DFT results

Q: What does r²SCAN give for an In atom (neighbours O at 2.01, 2.03, 2.07 and 2.10 Å; nearest metal Ga at 3.30 Å; 4.75 Å from the defect) at an O vacancy holding one H (charge 0; as H on metal; the missing O was bonded to 2 In and 1 Ga; nearest metals Ga at 1.7 Å, In at 2.7 Å, Zn at 3.3 Å, Ga at 3.3 Å and In at 3.4 Å) in low-density a-InGaZnO$_{4}$ model with ρ = 4.75 g·cm⁻³ (remark: a learned potential made the glass)?
A: The net s spin on the atom (in its PAW sphere) is 0.002 electrons, the net p spin on the atom (in its PAW sphere) is 0.000 electrons and the net d spin on the atom (in its PAW sphere) is 0.000 electrons.

Task: estimate the HSE06 result for F on O's site next to interstitial H in HfZrO4 in Pc (polar orthorhombic phase, Hf and Zr in alternate (001) planes, charge -1, spin 1/2, on the O site with 1 Hf and 2 Zr at a mean 2.11 Å, about C1 symmetry, nucleus: O with 2 Hf at 2.04 to 2.08 Å, 1 Zr at 2.17 Å and 1 H at 2.32 Å, 3.38 Å from the atom with the most spin) (remark: this charge is never the stable one).
Answer: principal ¹⁷O hyperfine value (smallest in size) -7.48 MHz, principal ¹⁷O hyperfine value (middle in size) -7.86 MHz, principal ¹⁷O hyperfine value (largest in size) -22.3 MHz and core-polarization part of the isotropic ¹⁷O hyperfine coupling 3.21 MHz

Task: estimate the harmonic transition-state theory on r2SCAN+rVV10//rev-vdW-DF2 result for the dissociation of AlH(hfac)* into AlH* and hfac* on Rh(111) (hfac: hexafluoroacetylacetonate) (remark: the same calculation in rev-vdW-DF2 missed its lab check on barriers; only an estimate, as no saddle converged; the slab's lower magnetic state isn't used).
Answer: log10 of the forward rate constant in s⁻¹ (200 °C) -6.2, log10 of the forward rate constant in s⁻¹ (300 °C) -2.8, log10 of the forward rate constant in s⁻¹ (400 °C) -0.4 and log10 of the backward rate constant in s⁻¹ (300 °C, per site at unit coverages) 9.5

Task: estimate the HSE06 on r2SCAN+rVV10 geometries result for the polar o-phase of Hf$_{0.5}$Zr$_{0.5}$O$_{2}$ (Pca2₁) (biaxially strained (+1%) (111) film, single Hf$_{16}$Zr$_{16}$O$_{64}$ SQS, coherent polarization reversal, O-crossing path through Pbcm (cation planes traversed)).
Answer: calculated band gap (at the transition state) 5.62 eV

Task: estimate the RPA@PBEsol//r2SCAN+rVV10 result for HfCl4 adsorbed on Si(100)-(2×1), with one OH and one H on each dimer, and every OH on the same side of the row (coverage 0.85 per nm², intact) (remark: not checked against measurements).
Answer: adsorption energy (negative if bound) -1.14 eV

Q: What does r2SCAN on r2SCAN+rVV10 geometries give for a C atom (in C2H5S; bonded to 3 H and C) of reacted EtSH (split into C2H5S (on Ga) and H (on O)) on pristine β-Ga$_{2}$O$_{3}$(010) (surface concentration Γ = 0.73 nm⁻²) (remark: the surface is metastable, as it has a lower form; other products may be lower)?
A: The Bader charge of C (ground state) is -0.01 e, the Bader charge of C (with the core hole, counting its charge) is -1.08 e and the adsorbate's gain of Bader electrons with the core hole (which overstates the charge transfer) is 0.17.

Q: What does r2SCAN+rVV10 give for the reaction WCl5 → WCl4* + Cl* (dissociative adsorption) on bare Cu(111) surface (lateral cell area of 0.88 nm²) (remark: not checked against measurements)?
A: The adsorption energy before reaction (negative if bound) is -2.81 eV, the reaction energy (from the separated reactants to the product) is -2.85 eV and the reaction energy (from the separated reactants to the product, at the best site found) is -3.12 eV.

Q: What does PBEsol give for the band of the O-H stretch of hydrogen-bonded OH bonded to Si (the higher in wavenumber of 2 such; one mode per cell) at the reacting site before the step O-SiHCl2* + H2O → O-SiHCl(OH)* + HCl (earlier: SiHCl3 binds at O-H and loses Cl as HCl) on amorphous SiO$_{2}$ surface carrying 4.1 × 10¹⁴ OH/cm² (A$_{cell}$ = 1.5 nm²) (remark: one small patch, and a learned potential made the glass)?
A: The mean length of the stretching bonds is 0.995 Å.

Q: What does PBEsol on rescaled r2SCAN geometries give for a free-standing 0.74 nm diameter [010] nanowire of IrSi in Pnma (10 atoms per repeat, as Ir5Si5) (remark: this method missed its lab check on elements' work functions)?
A: The work function is 4.65 eV.

Q: What does rev-vdW-DF2//r2SCAN+rVV10 give for the reaction aniline → C6H6N* + H* (by C-H scission, on the surface's metal atoms) on clean TiN(100) (slab cell with a surface area of 1.16 nm²) (remark: not checked against measurements)?
A: The reaction energy (from the separated reactants to the adsorbed products, with the surface annealed) is -0.16 eV.

Task: estimate the RPBE result for Rh self-diffusion along the coincidence interface of Rh(111) with N-terminated WC-type TaN(0001) (16:13 surface unit cells, twist angle 13.9°, in-plane strain in TaN of 1.5% and 1.5%) (remark: the same calculation in r2SCAN missed its lab check; an idealized interface).
Answer: formation energy of the Rh vacancy 0.13 eV and formation energy of the Rh self-interstitial 4.09 eV

Task: estimate the LAK on r2SCAN geometries result for an In atom (bonded to 6 O; 3.74 Å from the defect) at an O vacancy holding one H (charge +1; as H on metal; the missing O was bonded to 3 In; nearest metals In at 1.9 Å, In at 2.0 Å, In at 2.9 Å, In at 3.6 Å and In at 3.7 Å) in amorphous In2O3 (remark: such values missed their lab check, which had only other elements; a learned potential made the glass).
Answer: quadrupole coupling C_Q of ¹¹⁵In 112 MHz

Task: estimate the r2SCAN+rVV10 result for a parallel-plate capacitor of wurtzite-type ZnO(0001) with both Au(111) plates grounded (8 cation layers thick, fcc Au strained to match the film, abrupt interfaces, single domain) (remark: this method missed its lab check; an electrode reconstructed; carriers spilled into the film in r2SCAN+rVV10, so barriers and fields reflect a pinned band edge, not the interface; includes any change in the interface's bonding).
Answer: change in the electron barrier on polarization switching (pointing away from the electrode minus toward it) 0.59 eV, change in the electron barrier on polarization switching (pointing away from the electrode minus toward it, scaled to a thick film) 0.61 eV and effective screening length 0.032 Å

Task: estimate the rev-vdW-DF2 result for two-layer HfSe$_{2}$ with antiparallel alignment and atomic planes ordered AbC AcB from bottom to top (stacking written from the bottom layer up, anion sites capitalized, field-effect doping with two symmetric gates, 300 K electronic temperature, no relaxation upon doping) (remark: not checked against measurements; rough if the carriers fill a light pocket).
Answer: Fermi level minus the valence band maximum with 3×10¹³ holes per cm² -123 meV, Fermi level minus the valence band maximum with 1×10¹³ holes per cm² -43 meV, Fermi level minus the valence band maximum with 0.3×10¹³ holes per cm² 11 meV, Fermi level minus the conduction band minimum with 0.3×10¹³ electrons per cm² -56 meV, Fermi level minus the conduction band minimum with 1×10¹³ electrons per cm² -25 meV and Fermi level minus the conduction band minimum with 3×10¹³ electrons per cm² 10 meV

Task: estimate the ωB97X-D3(BJ) result for the product complex of the gas-phase reaction Al(CH3CH(CH3)O)(CH3)2 + Si(OH)(OSiH3)3 → Al(CH3CH(CH3)O)(CH3)(OH) + Si(CH3)(OSiH3)3 (singlet; second reactant: a molecular model of a lone silanol; surface modeled: silica).
Answer: Si-C distance (bond that the reaction forms) 1.84 Å and Si-C Mayer bond order (bond that the reaction forms) 1.24

Task: estimate the r2SCAN-D4/SMD//B3LYP-D4 result for aqueous-phase scission of the gallium–arsenic bond in Ga(OH)$_{2}$(H$_{2}$O)-AsH$_{2}$ (a molecular model for GaAs) by H$_{2}$SO$_{4}$ (via initial addition of the incoming ligand to the metal, 1 M etchant as a preformed complex, 3 added explicit waters) (remark: this method missed its lab check; includes the metal's uptake of water; the metal may hold too few waters).
Answer: Gibbs energy of the reactant complex relative to the separated reactants (25 °C) -42.9 kJ/mol, Gibbs energy of the first transition state relative to the separated reactants (H transfer, 25 °C) 7.8 kJ/mol, Gibbs energy of the first intermediate relative to the separated reactants (with the bond whole and no new group other than water on the metal, 25 °C) -12.4 kJ/mol, Gibbs energy of the second transition state relative to the separated reactants (Ga-O forms, 25 °C) -3.5 kJ/mol, Gibbs energy of the second intermediate relative to the separated reactants (with the bond whole and a new group other than water on the metal, 25 °C) -34.7 kJ/mol and Gibbs energy of the third transition state relative to the separated reactants (Ga-As breaks, 25 °C) -26.2 kJ/mol

Q: What does r²SCAN give for bcc Mo(111) roughened by a half-monolayer strip of its own atoms between two straight steps (terraces ~11.6 Å wide, 103 Å² lateral cell) (remark: not checked against measurements)?
A: The fraction of reflected electrons that keep their in-plane wavevector is 0.46 and the fraction of electrons reflected into another band is 0.44.

Task: estimate the PBEsol ΔSCF on r2SCAN+rVV10 geometries result for a C atom (in C2H6HfO2; bonded to 3 H and O; C-O 1.43 Å) of the adsorbed product of the step O-H* + O-Hf(OMe)3* → (O)2Hf(OMe)2* + MeOH (earlier: Hf(OMe)4 monomer binds at O-H and loses OMe as MeOH) on monoclinic HfO$_{2}$($\bar{1}$11) hydroxylated to 2.3 bridged and 2.3 terminal OH groups/nm² (surface concentration Γ = 0.76 nm⁻²) (remark: its lab check passed, but had no case like this; the product may have lower forms).
Answer: core-level C 1s binding energy (from the vacuum level of the adsorbate-free surface, calibrated to one measured line) 290.80 eV

Task: estimate the PBE0-D3(BJ)//ωB97X-D3(BJ) result for the reaction PO$_{2}$F(g) + e⁻ → PO$_{2}$⁺(g) + F(g) + 2e⁻ (remark: not checked against measurements).
Answer: thermochemical threshold energy at 0 K 15.93 eV

Task: estimate the ωB97M-V without VV10//ωB97X-D3(BJ) result for gaseous Co(CO)2 (name: dicarbonylcobalt).
Answer: dipole moment 0.00 D

Q: What does harmonic transition-state theory on rev-vdW-DF2 give for cleavage of oxygen from surface-bound CH$_{3}$O, with CH$_{3}$ and O both staying adsorbed, on C54-TiSi$_{2}$(111) terminated by silicon (remark: this method missed its lab check on barriers)?
A: The log10 of the forward rate constant in s⁻¹ (200 °C) is -0.5, the log10 of the forward rate constant in s⁻¹ (300 °C) is 2.0 and the log10 of the forward rate constant in s⁻¹ (400 °C) is 3.8.

Task: estimate the rev-vdW-DF2 result for Al-terminated θ-CuAl$_{2}$(001) with one Cu atom 1.0 Å below the surface replaced by O (O shifts off the site during geometry optimization).
Answer: height of O above the clean surface's top atoms 0.52 Å, displacement of O from the lattice site 1.70 Å, distance from O to the nearest Al 1.86 Å, Bader charge of O -1.75 e and largest displacement of a host atom 1.09 Å

Task: estimate the r2SCAN+rVV10//rev-vdW-DF2 result for PtAl$_{2}$(100) surface in Fm$\bar{3}$m, cubic (outer planes as cut: Al2/Pt/Al2/Pt at depths of 0.0/1.5/3.0/4.4 Å) (remark: not checked against measurements).
Answer: work function 4.05 eV

Q: What does r2SCAN ΔSCF on r2SCAN+rVV10 geometries give for a surface O atom (bonded to O and 3 Zr; 2.7 Å below the adsorbate-free surface's top heavy atom) beside reacted XeF2 (split into Xe (with no bond to the surface) and 2 × F (on Zr)) on OH-terminated m-ZrO$_{2}$($\bar{1}$11) (4.5 bridging OH nm⁻²) (surface concentration Γ = 0.75 nm⁻²) (remark: its lab check passed, but had no case like this; other products may be lower)?
A: The core-level O 1s binding energy (from the vacuum level of the adsorbate-free surface, calibrated to one measured line) is 536.76 eV, the core-level O 1s binding-energy shift (relative to the substrate's own line) is 2.09 eV, the initial-state part of the O 1s shift (relative to the substrate's own line) is 1.97 eV and the final-state (screening) part of the O 1s shift (relative to the substrate's own line) is 0.12 eV.